DFT results

At the rev-vdW-DF2 level, CHOH/Ni(111) shows a smallest bond length between C of the adsorbate and Ni of the surface of 1.92 angstrom, a smallest bond length between H of the adsorbate and Ni of the surface of 1.68 angstrom, an intramolecular C–H bond length of the adsorbed species of 1.19 angstrom, an intramolecular C–O bond length of the adsorbed species of 1.36 angstrom and an intramolecular O–H bond length of the adsorbed species of 0.98 angstrom.